Computed values

Calculations on an O atom (bonded to 1 In and 2 Ga; 2.79 Å from the defect) at an O vacancy (charge +2; the missing O was bonded to 2 Ga and 1 Zn; nearest metals Zn at 2.8 Å, Ga at 3.0 Å, Ga at 3.1 Å, Ga at 3.1 Å and Zn at 3.1 Å) in low-density a-InGaZnO₄ model with ρ = 5.24 g·cm⁻³ with HSE06 on r2SCAN geometries (remark: such values missed their lab check; a learned potential made the glass; includes a lasting rearrangement of the glass) yield a quadrupole coupling C_Q of ¹⁷O of 6.01 MHz.
With PBE0-D3(BJ)/SMD//B3LYP-D4, we obtain for H₃O⁺-mediated Si–O bond hydrolysis in Si(OH)₃–OSi(OH)₃ (SiO₂ cluster model) in aqueous solution (extra explicit waters: 4, etchant: 1 M, mechanism: associative) (remark: this method missed its lab check; probably too high, as the hydronium must stay beside the bond) a Gibbs energy of the reactant complex relative to the separated reactants (25 °C) of 2.5 kJ/mol, a Gibbs energy of the first transition state relative to the separated reactants (Si-O forms, 25 °C) of 65.1 kJ/mol, a Gibbs energy of the first intermediate relative to the separated reactants (adduct, 25 °C) of 58.7 kJ/mol, a Gibbs energy of the second intermediate relative to the separated reactants (adduct, 25 °C) of 73.7 kJ/mol, a Gibbs energy of the third intermediate relative to the separated reactants (adduct, 25 °C) of 80.6 kJ/mol and a Gibbs energy of the fourth transition state relative to the separated reactants (Si-O breaks, 25 °C) of 82.0 kJ/mol.
With DFT-PBEsol, we obtain for grain-boundary Sc in bcc Mo, S3 (112)[11̄0] symmetric tilt boundary (1 solute atom per 0.73 nm²) (remark: the same calculation in r2SCAN missed its lab check) a segregation energy from a substitutional site in bulk Mo (negative if bound) (most stable site) of 0.04 eV.
Calculations on Cᵢ-B_Si in 4H-silicon carbide (P6₃mc) (4H polytype, charge 0, Cs symmetry, local vibrational mode: the 5th highest of 5, mostly of atoms other than the defect's C and B, in a phonon gap) with DFT-r2SCAN yield a share of the mode's kinetic energy (on a C 1.52 Å from the defect's C) of 0.69, a share of the mode's kinetic energy (on a nearby Si, the higher in share of 2 such) of 0.06 and a share of the mode's kinetic energy (on a nearby Si, the lower in share of 2 such) of 0.06.
Calculations on the reaction C=C + H2O → C(OH)-CH of one molecule with one C=C bond in amorphous hydrogenated carbon (a-C:H) containing 36 at.% hydrogen (C₉₆H₅₄ model) (at one 1.34 Å bond picked for a low transition state, with the attacked C bonded to 3 C, and the double bond's other C to 1 H and 2 C at angles of 116° and 128° to the bond) with rev-vdW-DF2 on r2SCAN+rVV10 geometries (remark: barely checked against measurements; the glass is a bond-switching model; probably about 0.2 eV too low, to judge by coupled cluster on molecules) yield a transition-state energy (relative to the free gas and the empty glass) of 1.41 eV and an activation barrier (from the molecule's lowest state beside the bond) of 1.69 eV.
Calculations on the intermediate in the aqueous cleavage of the In-N bond of In(OH)2(H2O)-NHIn(OH)2(H2O) (a cluster model of InN) by H2O2 (keeping its O-O bond) (3 further explicit waters, etchant at 1 mol/L, a path on which the metal first binds the new group; at this point: with the bond whole and a new group other than water on the metal) with ωB97M-V/SMD//B3LYP-D4 yield a In-N Wiberg bond order (bond to the leaving group) of 0.47, an intrinsic atomic orbital charge on the central In of 1.56 e and an intrinsic atomic orbital charge on the leaving N of -1.01 e.
Calculations on the reaction Ta(N(CH3)2)2* + H* → Ta(N(CH3)2)* + HN(CH3)2* on Al-terminated Al3Ta(110) with RPBE//rev-vdW-DF2 (remark: the saddle is only one stage's, and another may be higher; DFT didn't follow the whole path) yield an activation barrier from the separately adsorbed reactants of 0.77 eV.
With rev-vdW-DF2, we obtain for CH₃NH₂* → CH₂NH₂* + H* on the Si-terminated NiSi₂(111) surface (remark: this method missed its lab check) an activation barrier from the adsorbed reactant of 2.02 eV and an energy of the transition state relative to the gas-phase reactant of 0.94 eV.
With r2SCAN+rVV10, we obtain for a Si atom (bonded to 2 H and 2 Br) of gaseous dibromosilane (SiH2Br2) (isolated molecule) a bond length Si-H of 1.47 Å and a bond length Si-Br of 2.20 Å.
Calculations on an O atom (bonded to 1 Si at 1.60 Å and 1 Hf at 1.95 Å with an angle of 130°; 0.8 Å into the amorphous SiO2 from the SiO2/HfO2 interface nearest the channel's lower face) in a stack of (001) silicon with HfO₂ over a nitrogen-containing SiO₂ interlayer with PBEsol ΔSCF on HSE06 geometries (remark: atoms' shifts narrowly missed their lab check; one small model of the interface) yield a core-level O 1s binding-energy shift (relative to the mean line inside the amorphous SiO2 on the channel's upper face) of -0.79 eV, an initial-state part of the O 1s shift (relative to the mean line inside the amorphous SiO2 on the channel's upper face) of -0.40 eV and a final-state (screening) part of the O 1s shift (relative to the mean line inside the amorphous SiO2 on the channel's upper face) of -0.39 eV.
Calculations on gaseous SiMe2(OEt) (name: ethoxodimethylsilicon) with binary-encounter-Bethe (BEB) theory on Hartree-Fock orbitals with an ωB97M-V threshold (remark: not checked against measurements) yield a peak total electron-impact ionization cross section of 15.8 Å² and an electron energy at the peak of the ionization cross section of 74 eV.
Calculations on interstitial H in amorphous Ga-Zn-O with an Ga/Zn atomic ratio of 1/5 (simulation cell of 150 atoms, sample ID 4) with DD-PBE0 (remark: a learned potential made the glass; not checked against measurements) yield a transition level below conduction band (+1/-1, between each charge's most stable site, counting only the hydride at -1) of 0.03 eV and a transition level below conduction band (+1/-1, between each charge's most stable site) of 0.03 eV.
With optB88-vdW//PBE0-D3(BJ), we obtain for the gas-phase reaction Al(N(CH3)2)2(MeCp) → AlH(N(CH3)2)2 + cyclo[C(CH2)CHCHCHCH] (remark: not checked against measurements) a reaction enthalpy at 298 K of 142.9 kJ/mol.
With harmonic transition-state theory on optB88-vdW//rev-vdW-DF2, we obtain for the reaction Al(EtCp)* → Al* + (EtCp)* on Al/Ir-terminated IrAl(110) (remark: the same calculation in rev-vdW-DF2 missed its lab check on barriers; the saddle has no imaginary mode on a rigid slab) a log10 of the forward rate constant in s⁻¹ (200 °C) of -0.4, a log10 of the forward rate constant in s⁻¹ (300 °C) of 1.7, a log10 of the forward rate constant in s⁻¹ (400 °C) of 3.3, a log10 of the backward rate constant in s⁻¹ (300 °C, per site at unit coverages) of 7.5 and a log10 of the reaction probability per collision from the gas (300 °C) of 0.0.
Calculations on CH₃C(N)NCHO* dissociation to CH₃C(N)NCO* + H* at the (111) surface of copper with rev-vdW-DF2 yield a C-H distance in the transition state (breaking bond) of 1.59 Å, a magnitude of the transition state's imaginary frequency (rigid slab) of 740 cm-1, a net Bader charge on the adsorbate in the transition state of -0.90 e and a zero-point correction to the forward barrier of -0.19 eV.
With DFT (LDA), we obtain for Y-doped wurtzite Al₀.₆₇Sc₀.₃₃N with Y on 16.7% of cation sites ((0001) film, εxx = εyy = -3%, single SQS cell (Al₂₄Sc₁₆Y₈N₄₈)) (remark: not checked against measurements) a static permittivity perpendicular to c (at fixed strain) of 10.92 and a static permittivity along c (at fixed strain) of 14.18.
With r2SCAN+rVV10, we obtain for the reaction C6H6N* + H2O → aniline + OH* at a full inhibitor layer of aniline (bound by aniline + OH* → C6H6N* + H2O; 3.6 per nm²) on OH-covered wurtzite CoO(0001) (5.7 bridging OH/nm²) as a model for the native oxide on Co (supercell area of 1.40 nm²) a H-N distance at the transition state (a bond that the reaction forms) of 1.22 Å, a O-Co distance at the transition state (a bond that the reaction forms) of 1.96 Å, a O-H distance at the transition state (a bond that the reaction breaks) of 1.27 Å, a N-Co distance at the transition state (a bond that the reaction breaks, shorter of two) of 2.02 Å, a N-Co distance at the transition state (a bond that the reaction breaks, longer of two) of 3.43 Å and a lower bound on the transition state's imaginary frequency of 503 cm-1.
Calculations on an inhibitor layer of butanal (bound by butanal → C4H8O*) on Cu₂O(100) with a bridging OH density of 5.6 nm⁻², as a model of the native oxide on Cu (supercell area 1.43 nm², surface density 0.7 molecules per nm²) with r2SCAN+rVV10 (remark: sensitive to the site; this layer may not form) yield a fraction of the surface covered by the molecules' van der Waals spheres of 0.19, a diameter of the widest opening of 10.4 Å and a mean height of the molecules' top atoms above the surface of 3.9 Å.
Calculations on butylphosphonic acid adsorbed on amorphous MoO3 with 4.1 OH per nm² (a model of molybdenum's native oxide) (1.46 nm² cell, gas at 10 Pa) with transition-state theory on rev-vdW-DF2//r2SCAN+rVV10 (remark: not checked against measurements; one patch of a glass that a learned potential made) yield a log10 of the equilibrium fractional coverage by the intact molecule, ignoring reactions (250 °C) of -0.6.
Calculations on a polar Pca2_1 Hf₀.₅Zr₀.₅O₂(001) slab between the (110) faces of two tungsten electrodes shorted together (ordered-alloy slab of 8 cation planes, bcc W strained to fit the slab, abrupt single-domain approximation, all terminating cations at the upper interface exchanged for Al with 1/2 O taken out there for each, downward polarization with respect to cubic fluorite) with RPBE on r2SCAN+rVV10 geometries (remark: not checked against measurements) yield an out-of-plane electric field in the film (negative if it opposes the polarization) of -2.4 MV/cm.
Calculations on one NH3 molecule in OSG (SiCOH) with one methyl group per three Si atoms (modeled as Si₃₀C₁₀O₅₅H₃₀) (at the minimum-energy site of one simulation cell, centre 2.22 Å from the closest atom of the guest-free glass, closest contact N···Si = 2.01 Å) with r2SCAN+rVV10 (remark: not checked against measurements; the glass is a bond-switching model) yield a solution energy (from the free gas, negative if bound) of -0.38 eV and a zero-point correction to the solution energy of 0.16 eV.
Calculations on interstitial B in rutile MgF2 (P42/mnm) with DD-RSH-CAM (remark: a lower state may be missing; the host's gap may be too wide; this method missed its lab check) yield a transition level above valence band (+3/+1) of 9.13 eV, a transition level below conduction band (+3/+1) of 5.08 eV, a transition level above valence band (+1/0) of 11.05 eV, a transition level below conduction band (+1/0) of 3.15 eV, a transition level above valence band (0/-1) of 11.32 eV and a transition level below conduction band (0/-1) of 2.89 eV.
Calculations on the oxidation of the In–P bond in the InP cluster model In(OH)₂(H₂O)-PH₂ by H₂O₂ in aqueous solution (reactants plus 3 explicit H2O, etchant conc. 1 M, multistep oxidative route) with PBE0-D3(BJ)/SMD//B3LYP-D4 (remark: this method missed its lab check; in ωB97M-V/SMD it lies below a neighboring minimum, so is no barrier from that side; includes the metal's uptake of water; the metal may hold too few waters) yield a Gibbs energy of the second transition state relative to the separated reactants (2 H transfers, 25 °C) of -301.2 kJ/mol.
Calculations on an O vacancy in amorphous Ga-Zn oxide (Ga:Zn = 2:1) (168-atom sample no. 8) with DFT-HSE06 (remark: a learned potential made the glass; not checked against measurements; corrected for the glass's own relaxation) yield a long-range migration barrier from the deepest site (charge +2) of 1.49 eV.